Interstitial Pt in Bi2Pt2O7 in Fd-3m was studied in r2SCAN with HSE06 band edges, where its emission linewidth at 300 K for hole capture by the -3 charge state equals 0.44 eV. CaGa₂P₂ in P6₃/mmc, No. 194 was studied in r2SCAN with HSE06 band edges, where its p-type doping limit above the VBM equals -1.21 eV and its n-type doping limit (E_CBM − EF) equals 0.24 eV. Within DFT-HSE06, ScCrF₆ (111) in Fm3̄m, No. 225 (terminated by a half layer of Cr over 3 F, from the bulk band edges) is found to have an ionization potential of 10.09 eV. Sr₄BiPO (110) in I4mm, No. 107 (terminated by a half layer of Sr over Sr₂BiPO, from the bulk band edges) was studied in DFT-HSE06, where its ionization potential equals 2.53 eV. Within r2SCAN+rVV10, Ba₄Bi₂O (103) in I4/mmm, No. 139 (terminated by a half layer of Ba over Bi) is found to have a surface energy γ of 0.62 J/m2. Within DFT-r2SCAN, a dilute C substitutional on S in V₅S₄ in I4/m, No. 87 is found to have a ΔH_soln (at solute saturation) of 1.73 eV, a ΔV of -6.3 Å³ per solute atom and a solute magnetic moment of 0.1 μB. Within r2SCAN with HSE06 band edges, a Cl substitutional on O in Rh₂O₃(II) (8d site (0.15, 0.11, 0.39)) is found to have a (+1/0) donor level above the valence band of 2.48 eV and a (+1/0) donor level below the conduction band of 0.06 eV. Within DFT-HSE06, Al on Mg's site in MgZnSeS in R3m is found to have a (+1/0) donor level above the valence band of 2.98 eV and a (+1/0) donor level below the conduction band of 0.04 eV. N migration by the interstitial mechanism in BAs (zinc-blende, charge -1) was studied in RPA+ on r2SCAN's orbitals (remark: r2SCAN's own value at that k-point differs by 0.40 eV from that with the cell's usual sampling, so the defect's levels disperse or its state differs; this method missed its lab check), where its migration barrier in all three dimensions equals 1.49 eV. Within DFT-HSE06, the (010) face of CaGaO(BO₃) in Ccc2, No. 37 (terminated by O over Ca, from the bulk band edges) is found to have an E_vac − E_CBM of 1.44 eV. Within DFT-HSE06, a vacancy of Se next to a vacancy of Zn in zinc-blende ZnSe in F-43m is found to have a total spin moment for q = +1 of 1 μB, a total spin moment for q = 0 of 0 μB and a total spin moment for q = -2 of 0 μB. A Li substitutional on Ca in Ca₂B₆O₁₁ in P2₁/c, No. 14 (crystallographic site 4e at (0.42, 0.16, 0.64), synthesis conditions most favoring the defect) was studied in r2SCAN with HSE06 band edges (remark: further charges may be stable), where its defect formation energy at the valence band maximum (q = 0) equals 1.49 eV and its defect formation energy at the valence band maximum (q = -1) equals 3.23 eV.